First-principles data

* BaOsO3 (Pm-3m, no. 221): r²SCAN size of the spin polarisation at Fermi level 28 %
* Li2CoGe (F-43m, no. 216): r²SCAN size of the spin polarisation at Fermi level 15 %
* monoclinic Cr3S4: r²SCAN size of the spin polarisation at Fermi level 99 %
* FeNiAs (P-62m, no. 189): r²SCAN (remark: the magnetic order is undecided) size of the spin polarisation at Fermi level 17 %
* CsScCl3 (P6_3/mmc, no. 194): r2SCAN+rVV10 size of the spin polarisation at Fermi level 45 %